Simulation summary

HSE gives the (100) surface of LaPt3Sb (I4mm) (10.4 Å film) (remark: doubtful: it includes the strain energy of another functional's geometry) a surface energy of 1.04 J/m2. DD-RSH-CAM predicts that orthorhombic KHS (#26) has a calculated widest gap near the Fermi level of 6.356 eV and a calculated gap between filled and empty levels of 6.356 eV. GGA-PBEsol gives cubic CmO (#225) (remark: not the ground state) a largest spin moment on one atom of 6.058 μB. HSE predicts that orthorhombic YNiAlGa (#36) has a formation energy of -0.73 eV/atom. OFR2 predicts that Mo_Hf in tetragonal Hf2NbPd9 (#123) (on 1 of 4 sublattice sites) has a density of states within about 0.4 eV of the Fermi level of 0.563 states/eV per atom, a spin polarisation near the Fermi level of 33.34 %, a net spin moment of the cell of 4.285 μB and a largest spin moment on one atom of 2.350 μB. GGA-PBEsol predicts that Pt substituting for Ag (next to 12 Ag) in Ag2Al (P4/nmm) (1 in 16) (remark: doubtful) has a density of states within about 0.4 eV of the Fermi level of 0.360 states/eV per atom. SCAN+rVV10 predicts that N_Se (next to 2 Pd and 1 Sn) in monoclinic PdSnSe4 (#12) (on 1 of 24 sublattice sites) has a net spin moment of the cell of 1 μB and a largest spin moment on one atom of 0.617 μB. SG4 predicts that hexagonal Ba2AuCuAs2 (#187) has a density of states within about 0.2 eV of the Fermi level of 0.123 states/eV per atom. HSE gives neutral W_Mo (site 1 of 2) in monoclinic WMoS2Te2 (#6) (24-atom host supercell) a calculated widest gap near the Fermi level of 1.070 eV and a calculated gap between filled and empty levels of 1.070 eV. GGA-PBEsol predicts that As_Te (site 5 of 5) in trigonal Cd4Hg2SeTe5 (#156) (on 1 of 15 sublattice sites) has a substitution energy of 0.98 eV. HSE predicts that neutral V_Fe in cubic Fe3Sn7 (#229) (40-atom host supercell) has a calculated gap between filled and empty levels of 0.000 eV. r²SCAN gives tetragonal Au2In (#139) a density of states within about 0.4 eV of the Fermi level of 0.307 states/eV per atom. HSE gives the (0001) trigonal Cs2CeCl6 surface (#164) (12.0 Å slab) an electron affinity of 4.40 eV. GGA-PBEsol gives P_N in cubic Ti3Ga2N (#213) (on 1 of 4 sublattice sites) a substitution energy of 1.88 eV. r²SCAN predicts that Sn_In (site 1 of 2) in tetragonal InGaAs2 (#121) (on 1 of 8 sublattice sites) (remark: doubtful) has a substitution energy of 1.17 eV. r²SCAN gives neutral Cs_i in trigonal Cs2SnCl6 (#164) (27-atom host supercell) a net spin moment of the cell of 1 μB and a largest spin moment on one atom of 0.288 μB.